compound, space group, functional, remark, result
rhombohedral F8Rb3Zn2, "R-3m, #166", HSE, -, sizes of the largest moments within atomic spheres (F) 0.12 μB
orthorhombic AsBaCsS4, "Pnma, #62", r2SCAN+rVV10, -, energy above hull 0.0 meV/atom; cohesive energy 3.91 eV/atom; density 3.82 g/cm³
monoclinic Al2Ba2LaSb4, "C2/m, #12", r2SCAN+rVV10, "metallic, and in good metals electrons carry most of the heat", bulk over shear modulus 2.07; longitudinal sound speed 3.45 km/s; transverse sound speed 1.87 km/s; mean sound speed 2.09 km/s; Debye temperature 194 K; minimum lattice thermal conductivity 0.39 W/(m K)
AlNb(PO4)2(SO4), Cc, r²SCAN, -, "electrons per atom (filled shells, S 3p) 1.2; band centre from the valence band top (filled shells, S 3p) -7.06 eV; electrons per atom (filled shells, O 2p) 5.0; band centre from the valence band top (filled shells, O 2p) -3.25 eV"